| Compound | System | Functional | Remark | Result |
|---|---|---|---|---|
| amorphous In-Zn oxide (In:Zn = 1:3) | Zn atom (bonded to 4 O; 3.40 Å from the defect) at interstitial H (charge -1; as a hydroxyl; nearest metals Zn at 2.4 Å, Zn at 2.4 Å, In at 2.5 Å, In at 2.6 Å and Zn at 3.4 Å) | LAK on r²SCAN geometries | such values missed their lab check; a learned potential made the glass; it may ionize in a larger cell; metals trap two of the electrons, and in HSE06 such forms are almost never as stable as charge +1 | ⁶⁷Zn quadrupole coupling constant (C_Q) -23.5 MHz |
| a-In–Ga–Zn–O with cation ratio In:Ga:Zn = 1:1:2 | Zn atom (bonded to 4 O at 1.96 to 2.11 Å), defect-free, melt-quenched sample 6 | HSE06 on r²SCAN geometries | such values missed their lab check; a learned potential made the glass | ⁶⁷Zn quadrupole coupling constant (C_Q) 26.3 MHz |
| low-density amorphous InGaZnO₄ (5.24 g/cm³) | Zn atom (bonded to 4 O at 1.92 to 2.06 Å), defect-free, melt-quenched sample 2 | HSE06 on r²SCAN geometries | such values missed their lab check; a learned potential made the glass | ⁶⁷Zn quadrupole coupling constant (C_Q) -27.2 MHz |
| amorphous In-Ga-Zn oxide (In:Ga:Zn = 5:1:6) | Zn atom (bonded to 4 O; 3.32 Å from the defect) at an O vacancy holding one H (charge -1; as H on metal; the missing O was bonded to 1 In and 3 Zn; nearest metals Zn at 1.6 Å, Zn at 1.8 Å, In at 2.0 Å, Zn at 2.2 Å and Zn at 3.1 Å) | HSE06 on r²SCAN geometries | such values missed their lab check; a learned potential made the glass; it may ionize in a larger cell; metals trap two of the electrons, and in HSE06 such forms are almost never as stable as charge +1 | ⁶⁷Zn quadrupole coupling constant (C_Q) 25.6 MHz |
| amorphous Ga-Zn oxide (Ga:Zn = 1:5) | Zn atom (bonded to 4 O; 2.51 Å from the defect) (the lower in coupling of 2 such) at interstitial H (charge -1; as a hydroxyl; nearest metals Zn at 2.5 Å, Zn at 2.5 Å, Zn at 2.6 Å, Zn at 2.6 Å and Zn at 3.1 Å) | r²SCAN | such values missed their lab check; a learned potential made the glass; metals trap two of the electrons, and in HSE06 such forms are almost never as stable as charge +1; includes a lasting rearrangement of the glass | ⁶⁷Zn quadrupole coupling constant (C_Q) -18.7 MHz; η_Q 0.70 |
| amorphous In-Zn oxide (In:Zn = 1:1) | Zn atom (bonded to 4 O; 3.04 Å from the defect) at an O vacancy holding two H (charge 0; as two H on metals; the missing O was bonded to 4 In; nearest metals In at 2.1 Å, In at 2.2 Å, In at 2.2 Å, In at 2.3 Å and Zn at 3.5 Å) | HSE06 on r²SCAN geometries | such values missed their lab check; a learned potential made the glass | ⁶⁷Zn quadrupole coupling constant (C_Q) 24.4 MHz |
| amorphous Ga-Zn oxide (Ga:Zn = 1:2) | Zn atom (with a share of the trapped electrons; neighbours O at 2.01, 2.04 and 2.08 Å; nearest metal Zn at 2.50 Å; 1.87 Å from the defect) at an O vacancy holding one H (charge -1; as H on metal; the missing O was bonded to 4 Zn; nearest metals Zn at 1.6 Å, Zn at 1.8 Å, Zn at 1.9 Å, Zn at 2.1 Å and Zn at 2.9 Å) | HSE06 on r²SCAN geometries | such values missed their lab check; a learned potential made the glass; it may ionize in a larger cell; metals trap two of the electrons, and in HSE06 such forms are almost never as stable as charge +1 | ⁶⁷Zn quadrupole coupling constant (C_Q) -17.7 MHz; η_Q 0.87 |
| amorphous In-Zn-O with In:Zn = 1:5 | Zn atom (bonded to 4 O; 2.98 Å from the defect) at interstitial H (charge +1; as a hydroxyl; nearest metals Zn at 2.5 Å, Zn at 2.5 Å, Zn at 2.6 Å, Zn at 2.7 Å and Zn at 2.8 Å) | HSE06 on r²SCAN geometries | such values missed their lab check; a learned potential made the glass; includes a lasting rearrangement of the glass | ⁶⁷Zn quadrupole coupling constant (C_Q) 14.0 MHz |